Computed values

Co4TiZrSc2 (P4/mmm, no. 123), +3.6% biaxial strain in (100), no Poisson relaxation by DFT-PBEsol => magnetization M 0.27 Bohr magnetons per atom
HgMg2Zn2STe4 (P1) by DFT-PBEsol => formation energy from the elements -0.58 eV atom⁻¹
TiC (P63/mmc, no. 194), at 8 gigapascals by DFT-PBEsol => average DOS within approximately ±0.2 eV of the Fermi level 0.252 states/eV per atom, average v_F 4.421 10⁵ m/s
α-tetrathiafulvalene (C6H4S4) (P21/c), +0.5% biaxial strain in the (001) plane by r2SCANh => computed band-gap energy 2.11 eV